compound & symmetry & functional & computed band-gap energy [eV] \\
\hline
Ge$_{2}$S$_{2}$SeTe & Pm & r2SCAN+D3(BJ) & 0.0 \\
CaAg$_{2}$S$_{2}$ & P-3m1 & PBEsol & 0.8 \\